First-principles data

Crystal  Case  Functional  Remark  Result
reaction Rh(Me-amd)* + H* → Rh* + HMe-amd* on Rh(111)  HMe-amd: N,N'-dimethylacetamidine, Me-amd: N,N'-dimethylacetamidinate  optB88-vdW//rev-vdW-DF2  the same calculation in rev-vdW-DF2 missed its lab check; the saddle is only one stage's, and another may be higher; DFT didn't follow the whole path  activation barrier from reactants adsorbed at infinite separation 0.63 eV
zircon (ZrSiO4)  Si vacancy, most stable geometry for each charge state  r2SCAN meta-GGA  a doubtful state; the supercell may bias an open shell's anisotropy; not checked against measurements  gradient of formation energy against tensile biaxial strain, (001) plane, charge -1, p-type limit (EF at VBM) -105 meV/%; strain derivative of the defect formation energy for uniaxial stress along [100] (tensile strain positive), charge state -1, EF at the VBM, minimum over defect orientations -55 meV/%; maximum strain derivative of the defect formation energy over orientations, uniaxial tension along [100], charge state -1, Fermi level at the VBM -45 meV/%
aqueous oxidation of the Si-H bond of Si-H at a corner of a ten-atom cage cut from silicon and capped with H, as on a (111) face (a cluster model of silicon) by peracetic acid  one-step oxidation pathway at c_etchant = 1 M, model with 3 additional explicit H₂O  ωB97M-V/SMD//B3LYP-D4  this method missed its lab check; probably too high, as this functional overestimates saddles with a long O-O bond  Gibbs free energy of activation relative to the separated reactants at 25 °C (Si–O and H–O forming, Si–H and O–O breaking, 4 H transferred) 138.6 kJ mol⁻¹
gas-phase dissociative electron attachment e⁻ + Si(tBu)F2 → Si(tBu)F + F⁻  -  r2SCAN-D4//ωB97X-D3(BJ)  not checked against measurements  Eth (thermochemical, 0 K) 2.23 eV
aqueous conversion of [TiO(NO3)(OH)(H2O)3] (distorted octahedral, singlet, ligand bound by 1 O) to [Ti(NO3)(OH)3(H2O)2] (octahedral, singlet, ligand bound by 1 O)  balanced by liquid water; ligand, in any protonation state: nitrate  PBE0-D3(BJ)/SMD//B3LYP-D4 with no outer waters  not checked against measurements  change in standard Gibbs free energy at 25 °C -11.1 kJ mol⁻¹
bare W(110)  reaction AlEt3 → AlEt2* + Et* (AlEt3 = triethylaluminium) at a full inhibitor layer of (dimethylamino)trimethylsilane (bound by SiMe3(NMe2) → SiC5H14N* + ½ H2; 2.0 per nm²), less one molecule per cell,, 1.48 nm² cell  r2SCAN+rVV10  not checked against measurements  apparent activation energy relative to the separated reactants -2.37 eV; activation barrier from the adsorbed state 0.23 eV; ETS(inhibited) − ETS(uninhibited), each at its best site 0.34 eV; final-state energy with products adsorbed, relative to reactants at infinite separation -2.55 eV
Al substituting for Ga, with H added, near the a-HfO2/a-InGa3Zn2O8 interface  within non-crystalline InGa3Zn2O8, 1.1 Å from interface no. 1  HSE06 hybrid DFT  one site in one model; shallow levels aren't counted  only stable charge state within the gap of amorphous InGa3Zn2O8 1 e
bare Mo(110) slab  Cl atom (bonded to Hf, and to 2 Mo of the surface) of intact adsorbed HfCl4, 0.89 nm⁻² coverage  PBEsol ΔSCF on r2SCAN+rVV10 geometries  its lab check passed, but had no case like this  Cl 2p3/2 BE (vs. EF, one-point calibration to experiment) 199.57 eV
a-Ta2O5 slab with 4.7 surface OH per nm²  MoO2Cl2 adsorbed on a full inhibitor layer of acetic acid (bound by AcOH + OH* → C2H3O2* + H2O; 3.9 per nm²), less one molecule per cell,, supercell area of 1.27 nm²  HSE06-D3(BJ)//r2SCAN+rVV10  not checked against measurements; one patch of a glass that a learned potential made; the slab has a lower form  energy of molecular adsorption, with negative values meaning bound -1.91 eV
amorphous indium-zinc oxide (1:3 In:Zn)  Zn atom (neighbours O at 1.91, 1.91 and 1.92 Å; H at 1.80 Å; nearest metal Zn at 2.84 Å; 1.8 Å from the defect) at an O vacancy holding two H (charge +1; as two H on metals; the missing O was bonded to 1 In and 3 Zn; nearest metals In at 1.9 Å, Zn at 2.1 Å, Zn at 2.2 Å, Zn at 2.4 Å and In at 3.3 Å)  r2SCAN meta-GGA  a learned potential made the glass; the structure isn't a minimum in HSE06; this form is never the stable one in HSE06  l = 0 component of the spin population in the atom's PAW augmentation sphere -0.007 electrons; atomic p spin population (PAW sphere) 0.012 electrons; spin-up minus spin-down d occupation in the atom's PAW sphere 0.040 electrons
gas-phase dissociation MoCl4(NCMe)2⁺ → MoCl4(NCMe)⁺ + MeCN  NCMe: acetonitrile  ωB97M-V//ωB97X-D3(BJ)  not checked against measurements  reaction energy for dissociation at 0 K 1.22 eV
underdense amorphous InGaZnO4 of density 5.24 g/cm³  O atom (bonded to 1 In, 1 Ga and 2 Zn at 1.94 to 2.20 Å), defect-free quenched configuration #7  LAK on r2SCAN geometries  such values missed their lab check; a learned potential made the glass  NQCC C_Q for ¹⁷O 2.60 MHz
Br2 adsorbed on bare Si(100), with buckled dimers (p(2×2))  coverage 0.85 per nm², reacted: split into 2 × Br (on Si), 1 Br-Br bond opened  ωB97M-V//r2SCAN+rVV10  the same calculation in r2SCAN+rVV10 missed its lab check  adsorption energy with surface reaction, referenced to the gas-phase molecule (exothermic negative) -5.03 eV
amorphous Si2N2O slab bearing NH2 (1.7 nm⁻²), OH (3.4 nm⁻²) and NH (3.4 nm⁻²)  reaction O-H* + PH3 → O-PH2* + H2, supercell area of 1.18 nm²  ωB97M-V//r2SCAN+rVV10  not checked against measurements; its edge-sharing tetrahedra may be unusually reactive; one patch of a glass that a learned potential made; the slab has a lower form  ΔE, separated reactants → separated products 0.15 eV
the gas-phase reaction ZnMe(StBu) → ZnMe(SH) + Me2C=CH2  -  ωB97M(2)//PBE0-D3(BJ)  not checked against measurements  enthalpy of reaction at 298 K 68.6 kJ mol⁻¹
the aqueous oxidation of the Ge-Ge bond of Ge(GeH3)2F-GeH3 (a cluster model of germanium) by peracetic acid  3 further explicit waters, etchant at 1 mol/L, one-step oxidation  LC-ωPBE-D3(BJ)/SMD//B3LYP-D4  this method missed its lab check; ωB97M-V's barriers for Ge and SiGe are far above those from measured etch rates  largest free energy barrier at 25 °C measured from the reactants or any preceding minimum 148.4 kJ mol⁻¹; lg(k/s⁻¹) per bond from Eyring theory at 25 °C and c(etchant) = 1 mol/L -13.2
the gas-phase reaction BiH2(SiMe3) → BiH + SiHMe3  -  r2SCAN-D4//PBE0-D3(BJ)  not checked against measurements; spin-orbit coupling is treated only roughly  enthalpy of reaction at 298 K 38.3 kJ mol⁻¹
gaseous WCl5(SMe)  name: pentachloro(methanethiolato)tungsten  binary-encounter-Bethe (BEB) theory on Hartree-Fock orbitals with an ωB97M-V threshold  not checked against measurements; Hartree-Fock's electronic state may differ from DFT's  total electron-impact ionization cross section at the peak 24.8 Å²; electron energy at which the ionization cross section peaks 72 eV
aminated m-HfO2(001) with 3.8 bridging NH2/nm² and 3.8 bridging OH/nm²  surface Hf atom (bonded to 5 O and N, and to S of the adsorbate; 1.2 Å below the adsorbate-free surface's top heavy atom) beside intact adsorbed EtSH, 0.95 nm⁻² coverage  r2SCAN ΔSCF on r2SCAN+rVV10 geometries  its lab check passed, but had no case like this; the surface is metastable, as it has a lower form; its calibration, in a metal, may not carry over; less sure for a transition metal in a compound  Hf 4f7/2 XPS peak position on a binding-energy scale zeroed at the adsorbate-free surface's vacuum level and calibrated with one measured line 20.60 eV
phenol adsorbed on hydroxylated α-Al2O3(0001), with 15.3 bridging OH per nm²  coverage 0.73 per nm², intact  r2SCAN+rVV10  not checked against measurements  E_ads (negative for stable adsorption) -0.94 eV
Sb adatom on a free-standing 1T-HfS2 monolayer with a nearest-neighbour S divacancy across the layer, one vacancy in the top and one in the bottom face  relaxed adsorbed position, 46 atoms per periodic cell of the sheet  r2SCAN+rVV10  the spin state depends on the k-mesh  HOMO energy referenced to vacuum at the atom-bearing face -5.19 eV; ε_LUMO relative to E_vac on the atom's side -5.04 eV
gaseous SbPhCl  name: chloro(phenyl)antimony  ωB97M-V//ωB97X-D3(BJ)  not checked against measurements  adiabatic electron affinity 1.68 eV
gas-phase reaction Be(OMe)2 → Be(OMe) + OMe  -  a collision-limit estimate on ωB97M(2)//PBE0-D3(BJ)  not checked against measurements  upper bound on log10(k∞/s⁻¹) at 200 °C -38.2; upper bound on log10(k∞/s⁻¹) at 300 °C -28.5; upper bound on log10(k∞/s⁻¹) at 400 °C -21.7
the gas-phase dissociative electron attachment e⁻ + MoClBr2 → MoClBr + Br⁻  -  B2GP-PLYP-D3(BJ)//ωB97X-D3(BJ)  not checked against measurements  Eth (thermochemical, 0 K) 0.19 eV